Computed values

GeSnSe₄ (Imma, orthorhombic) by MACE-MPA-0 (machine-learned potential) -> V/N 26 Å3/atom